DFT results

r2SCAN+rVV10 predicts that the reaction [C2H3O2]* + Mo(PhEt)2 → [C2H3O2]Mo(PhEt)* + PhEt (Mo(PhEt)2 = bis(ethylbenzene)molybdenum) at a full inhibitor layer of acetic acid (bound by AcOH → C2H3O2* + ½ H2; 7.4 per nm²), less one molecule per cell, on clean (110) facet of W (simulation cell cross-section 1.48 nm²) (remark: not checked against measurements) has a reaction energy (from the separated reactants to the separated products) of 2.20 eV.

rev-vdW-DF2//r2SCAN+rVV10 gives the reaction O-[C3H9Si]* + MoO2Cl2 → O-MoOCl2(O[C3H9Si])* at a full inhibitor layer of (dimethylamino)trimethylsilane (bound by SiMe3(NMe2) + H* → SiC3H9* + C2H7N; 2.7 per nm²), less one molecule per cell, on native oxide of molybdenum, modeled as amorphous MoO$_3$ with 4.1 OH per nm² (simulation cell cross-section 1.46 nm²) (remark: not checked against measurements; one patch of a glass that a learned potential made) a reaction energy (from the separated reactants to the adsorbed products) of 0.06 eV.

rev-vdW-DF2//r2SCAN+rVV10 gives the reaction AlMe3 → C3H8Al* + H* (by C-H scission; AlMe3 = trimethylaluminium) on bare Ru(0001) (1.01 nm² cell) (remark: not checked against measurements; other bonds change too) a reaction energy (from the separated reactants to the adsorbed products) of -2.65 eV.

PBE0-D3(BJ) on r2SCAN+rVV10 geometries gives the reaction Ga-O + HF → Ga-F + H-O of one molecule with one Ga-O bond in a-InGaZnO$_4$ (at one 1.92 Å bond picked as typical, with the attacked Ga bonded to 5 O, and the leaving O to 1 Ga, 2 Zn and 1 In at angles of 102°, 105° and 109° to the bond) (remark: the same calculation in r2SCAN+rVV10 missed its lab check on reaction energies; a learned potential made the glass; other bonds change too; the search is unsure in glasses with a metal; the molecule falls apart with no barrier; the attacked bond doesn't fully break; includes a lasting rearrangement of the glass) a reaction energy (from the free gas and the empty glass, negative if favourable) of -0.44 eV.

HSE06-D3(BJ)//r2SCAN+rVV10 predicts that the reaction O-H* + Hf(MeCp)2Me2 → O-Hf(MeCp)2Me* + CH4 (Hf(MeCp)2Me2 = dimethylbis(methylcyclopentadienyl)hafnium) on amorphous Ta$_2$O$_5$ with 4.7 OH/nm² (simulation cell cross-section 1.27 nm²) (remark: not checked against measurements; one patch of a glass that a learned potential made; the slab has a lower form) has a reaction energy (from the separated reactants to the adsorbed products) of -3.47 eV, a reaction energy (from the separated reactants to the separated products) of -3.19 eV and a desorption energy of the gaseous product of 0.28 eV.

RPBE//r2SCAN+rVV10 predicts that the reaction MoF6 → MoF5* + F* (dissociative adsorption) on uncovered TiN(100) surface (periodic surface cell, 1.16 nm²) (remark: not checked against measurements; its electronic state is in doubt; the path was followed in a higher electronic state) has a reaction energy (from the separated reactants to the product) of -4.50 eV.

HSE06-D3(BJ)//r2SCAN+rVV10 with a ωB97M-V cluster correction predicts that the reaction SiH2CH3* + H* → SiH2* + CH4(g) (elimination from an adsorbed fragment; the group's CH3 leaves with the other site's H) at two bonded surface atoms (Ge-SiH2CH3 and Ge-H) on otherwise hydrogen-covered (110) surface of silicon (slab area 1.25 nm² per cell) (remark: not checked against measurements; the path's product lies well above the lowest) has a reaction energy (to the separated products) of 2.05 eV, a reaction energy (to the adsorbed products, before desorption) of 1.90 eV and a desorption energy of the gaseous product of 0.15 eV.

optB88-vdW//rev-vdW-DF2 gives H$_2$ dissociation (H$_2$* → 2 H*) on Mo(110) with 2.7 preadsorbed N(CH$_3$)$_2$ per nm² (cell cross-section 1.12 nm^2) (remark: not checked against measurements; an adsorbed state may be short-lived) a reaction energy (each species adsorbed separately) of -1.10 eV.

RPBE//rev-vdW-DF2 predicts that the reaction Mo((CH3)3CN)(N(CH3)2)* → Mo(N(CH3)2)* + (CH3)3CN* on Si-terminated hexagonal MoSi2(10-11) (remark: this method puts whole depositions too far uphill) has a reaction energy (each species adsorbed separately) of -0.93 eV.

HSE06-D3(BJ)//r2SCAN+rVV10 gives the reaction O-Hf(NEtMe)3* + OH → O-Hf(NEtMe)2(OH)* + NEtMe (ligand's substitution by a radical; following O-H* + Hf(NEtMe)4 → O-Hf(NEtMe)3* + HNEtMe; the grafted Hf is bonded to one O and one OH of the surface) on α-cristobalite SiO$_2$(101) surface with a single-silanol density of 4.9 nm⁻² (periodic surface cell, 1.63 nm²) (remark: not checked against measurements) a reaction energy (from the separated reactants to the separated products) of -1.65 eV.

r2SCAN on r2SCAN+rVV10 geometries gives the reaction Si-H + HBr → Si-Br + H2 of one molecule with one Si-H bond in hydrogenated amorphous silicon nitride (SiN:H) with 20% H (modelled as Si44N62H26) (lowest found in a search over such bonds) (remark: the same calculation in r2SCAN+rVV10 missed its lab check on reaction energies; the glass is a bond-switching model) a reaction energy (from the free gas and the empty glass, with the by-product removed to the gas, negative if favourable) of -0.95 eV.

rev-vdW-DF2//r2SCAN+rVV10 predicts that the ligand transfer F* + BCl3 → Cl* + BFCl2, which hands Cl to a top Zr atom (originally bonded to 5 F and 3 O; already with 2 Cl in place of as many F) on fluorinated monoclinic ZrO2(-111), with 18.0 F per nm² (1.33 nm² cell) (remark: not checked against measurements; a surface atom is also pulled from its site; the starting surface has a lower form; the surface is metastable, as it has a lower form) has a reaction energy (from the separated reactants to the separated products) of -0.14 eV, a reaction energy (from the separated reactants to the adsorbed products, before desorption) of -0.33 eV and a desorption energy of the gaseous product of 0.20 eV.

RPBE//rev-vdW-DF2 gives AlH(N(CH$_3$)$_2$)* → AlH* + N(CH$_3$)$_2$* on Al/Co-terminated CoAl(110) (remark: this method puts whole depositions too far uphill) a reaction energy (each species adsorbed separately) of 1.28 eV.

rev-vdW-DF2 gives AlCl* + H* → Al* + HCl* on Al/Ir-terminated IrAl(110) (remark: this method puts whole depositions too far uphill) a reaction energy (each species adsorbed separately) of 2.41 eV.

PBE0-D3(BJ) on r2SCAN+rVV10 geometries predicts that the reaction Si-O + NH3 → Si-NH2 + H-O of one molecule with one Si-O bond in a-SiOₓ (x = 1.75, Si$_{40}$O$_{70}$ model) (for cleavage of one representative 1.63 Å bond between the attacked Si, bound to 3 O and 1 Si, and the leaving O, bridging 2 Si at 144°) (remark: the same calculation in r2SCAN+rVV10 missed its lab check on reaction energies; the glass is a bond-switching model; other bonds change too) has a reaction energy (from the free gas and the empty glass, negative if favourable) of 1.19 eV.

RPBE//rev-vdW-DF2 predicts that surface decomposition of SiBr$_3$Cl* to SiBr$_2$Cl* + Br* on the Si termination of tetragonal-phase WSi$_2$(112) (remark: not checked against measurements) has a reaction energy (each species adsorbed separately) of -1.57 eV.